Simulation summary

| Formula | Space group | System | Functional | Remark | Result | measured |
|---|---|---|---|---|---|---|
| bare Mo(110) | - | band of the bend of CH bonded to two C and Mo (mixed with the bend of CH bonded to two C and two Mo; the 2nd highest in wavenumber of 6 such; one mode per cell) at the reacting site after the step aniline → NHPh* + H* (aniline dissociates at a bond to H), 1.1 nm² cell | r2SCAN+rVV10 | such values missed their lab check in r2SCAN+rVV10; the product may have lower forms | harmonic vibrational frequency 1263 1/cm; harmonic wavenumber ν̃ of the deuterated analogue (D instead of H) 993 1/cm | - |
| α-cristobalite SiO₂(101) slab bearing 4.9 single silanols (≡Si-OH) per square nanometer of surface | - | band of the bend of OH bonded to Hf and Si (one mode per cell) at the reacting site after the step Ga-O-H* + HfCl4 → Ga-O-HfCl3* + HCl (earlier: GaMe3 binds at O-H and loses Me as CH4, then H2O replaces the grafted group's Me with OH, releasing CH4 (twice)), simulation cell of 1.6 nm² | r2SCAN+rVV10 | the product may have lower forms | band composition (share of the assigned motion) 67 % | - |
| RuCl₂(CO)₃_ads + AlH₃_ads → RuCl(CO)₃_ads + AlH₃Cl_ads over Ru(0001) | - | - | harmonic transition-state theory on RPBE//rev-vdW-DF2 | a ligand is bound by another atom than usual; the saddle has no imaginary mode on a rigid slab; the saddle is mainly another motion than the bond's breaking | base-10 logarithm of the per-site reverse rate constant in s⁻¹ at 300 °C and unit coverages -3.0 | - |
| gaseous WBr3 | - | name: tungsten tribromide | binary-encounter-Bethe (BEB) theory on G0W0 levels//ωB97X-D3(BJ) | not checked against measurements | peak electron-impact TICS 18.4 Å²; E(σ_max) for electron-impact ionization 61 eV | - |
| the reaction cyclo[C(CH3)(NCH3)N(CH3)SiH]* → SiHC(CH3)(NCH3)2* on Ni(111) | - | - | optB88-vdW//rev-vdW-DF2 | not checked against measurements | reaction energy relative to isolated adsorbed species, without coadsorbate interactions 0.67 eV | - |
| (111)-oriented copper with 1.5 × 10¹⁴ sulfur atoms/cm² added to its bare surface | - | recoil ejection of CuS from the surface, kick along the outward normal to the group CuS as a whole with ligands that it shared with its neighbours, which has 9 Cu-Cu and 2 S-Cu bonds to the surface and whose Cu lies 1.60 Å below the highest atom, 0.66 nm² cell at 0 K | RPBE on r2SCAN geometries | the same calculation in r2SCAN missed its lab check on differences between elements' cohesive energies | single-point removal energy of neutral CuS with no geometry optimization 4.62 eV | - |
| a-InGaO (In:Ga = 1:5) | - | Ga atom (bonded to 5 O; 3.57 Å from the defect) at interstitial H (charge -1; as H on metal; nearest metals Ga at 1.5 Å, Ga at 2.7 Å, Ga at 2.8 Å, Ga at 2.9 Å and Ga at 3.1 Å) | r2SCAN meta-GGA | not checked against measurements; a learned potential made the glass; usually not the lowest form at this charge; without the cell's charged background, about 0.2 eV higher per unit of positive charge; with the core hole its sign may differ | Ga 1s XPS binding energy shift (initial-state approximation) referenced to the mean of all Ga sites in the defect-free film -0.29 eV; initial-state Ga 1s core-level binding energy shift relative to the same atom in the defect-free structure -0.18 eV | - |
| the aqueous cleavage of the Ge-O bond of Ge(OH)F2-OSiH3 (a cluster model of SiGe's oxide) by acid hydrolysis with H3O⁺ | - | 3 further explicit waters, etchant at 1 mol/L, associative path | r2SCAN-D4/SMD//B3LYP-D4 | this method missed its lab check; probably too high, as the hydronium must stay beside the bond | relative Gibbs energy of the pre-reactive complex (25 °C, separated reactants as zero) 28.5 kJ mol⁻¹; ΔG of TS1 for Ge-O bond formation at 25 °C with respect to the separate reactants 45.7 kJ mol⁻¹; Gibbs free energy of the first intermediate (adduct) relative to the separated reactants at 25 °C 12.5 kJ mol⁻¹; Gibbs free energy of TS2 (2 H transfers) relative to the separated reactants at 25 °C 24.8 kJ mol⁻¹; ΔG(separated reactants → adduct Int2) at 25 °C 16.6 kJ mol⁻¹; ΔG(separated reactants → H-transfer TS3) at 25 °C 21.3 kJ mol⁻¹ | - |
| dissociation of adsorbed (CH₃)₃CNH₂ into adsorbed CH₃C(CH₂)(CH₃)NH₂ and H on Rh(111) at an EtCp precoverage of 1.9 nm⁻² | - | A = 1.57 nm² | harmonic transition-state theory on optB88-vdW//rev-vdW-DF2 | the same calculation in rev-vdW-DF2 missed its lab check on clean surfaces' barriers; may be too fast, as any rise to the separated fragments isn't counted | log₁₀ of the forward rate constant k_f (s⁻¹) at 200 °C 3.3; log₁₀ of the forward rate constant k_f (s⁻¹) at 300 °C 4.9; log₁₀ of the forward rate constant k_f (s⁻¹) at 400 °C 6.0 | - |
| o-hafnia | Pca2₁ | Si(Hf)–Oᵢ, charge -1, spin 1/2, about C1 symmetry, nucleus: O with 1 O at 1.98 Å and 3 Hf at 2.03 to 2.19 Å, 1.98 Å from the atom with the most spin | DD-PBE0 on HSE06 geometries | this charge is never the stable one; the electron may be partly the host's own | a_iso(¹⁷O) -60.8 MHz; A_dip(¹⁷O) (A∥ = A_iso + 2A_dip) -76.2 MHz; ¹⁷O C_Q -6.48 MHz; net spin within the atom's Voronoi cell 0.459 electrons | - |
| reaction Ir(C2H4)2(Cp)* → Ir(C2H4)(Cp)* + C2H4* on Ir(111) precovered with 1.2 (Cp) per nm² | - | A = 1.61 nm² | harmonic transition-state theory on RPBE//rev-vdW-DF2 | no saddle was found on the path; may be too fast, as any rise to the separated fragments isn't counted; the reactant is unbound in this method, so this means little | log₁₀ of the forward rate constant k_f (s⁻¹) at 200 °C -1.7; log₁₀ of the forward rate constant k_f (s⁻¹) at 300 °C 1.5; log₁₀ of the forward rate constant k_f (s⁻¹) at 400 °C 3.7 | - |
| baddeleyite (zirconium dioxide) | - | Ge(Zr)–Si(Zr), ground-state configuration in each charge state | HSE06 hybrid DFT | not checked against measurements | (0/1+) defect level above the top of the valence band 0.84 eV; rate of change with pressure of E_T − E_V for the (+1/0) level -5 meV/GPa; pressure derivative of the (+1/0) level depth below the conduction-band minimum 1 meV/GPa | - |
| hexagonal lanthana | P3̄m1 | point defect Fe(La), spin magnetic moments of 5 and 4 μB in charge states 0 and -1, respectively | HSE06 hybrid DFT | the carrier changes its orbital on the way; one vibration describes it poorly; such barriers missed their lab check, and real ones can be far lower | E_b (Marcus), electron capture, q = 0 0.05 eV | - |
| amorphous phase of In-Ga-Zn-O with 3:1:2 cation stoichiometry | - | O atom (bonded to 1 In and 2 Ga; 4.00 Å from the defect) at an O vacancy (charge 0; the missing O was bonded to 3 In; nearest metals In at 1.9 Å, In at 1.9 Å, In at 2.3 Å, Zn at 3.5 Å and Zn at 3.5 Å) | LAK on r2SCAN geometries | such values missed their lab check; a learned potential made the glass | ¹⁷O quadrupolar coupling constant C_Q 4.81 MHz | - |
| AlN(101̄0) fully covered with Al-OH and N-H groups (one OH per top Al, one H per top N) | - | O atom (bonded to Mo; one of 2 alike) of intact adsorbed MoO2Cl2, surface coverage 1.08 nm⁻² | r2SCAN on r2SCAN+rVV10 geometries | the surface is metastable, as it has a lower form | net Bader charge of the oxygen atom in the ground state -0.74 e; Q_Bader of O (final state, incl. core-hole charge) -0.49 e; gain in QTAIM electron population of the adsorbate due to the core hole (exaggerates the charge transfer) 0.19 | - |
| zincblende indium phosphide | - | point defect Cu(In), spin magnetic moments of 2 and 1 μB in charge states 0 and -1, respectively | HISS | this method missed its lab check | (1-/0) defect level above the top of the valence band 0.28 eV; (1-/0) defect level below the bottom of the conduction band 1.45 eV | InP (F-43m): defect level above the valence band 0.06 eV (for Cu, acceptor) |